Crystal	Space group	Theory	Remark	Electron mean free path λ along a at 295 K, from the ρλ product and the phonon-limited resistivity [nm]	Phonon-limited electron mean free path at 295 K along the b axis, calculated as ρλ divided by the phonon-limited resistivity [nm]	c-axis electron mean free path at 295 K, ρλ/ρ_ph [nm]	Current-weighted average electronic mean free path in the a direction at 295 K [nm]	Current-weighted electron MFP along b at 295 K [nm]	c-axis electron mean free path at 295 K (current-weighted average) [nm]
TaIr	Pmma, orthorhombic	PBEsol + Boltzmann transport	the same calculation in r2SCAN missed its lab check; the phonons aren't converged; the lattice has imaginary phonons at 295 K in one or more functionals	2.45	2.58	3.71	2.94	3.33	4.25